Q: What does DFT (r2SCAN) give for Ag at the Σ5 symmetric tilt GB in bcc W with boundary plane (310) and tilt axis [001] (with 1.26 solute atoms per square nanometre) (remark: this method missed its lab check)?
A: The segregation energy from its most stable site in bulk W (negative if bound) (most stable site) is -0.87 eV.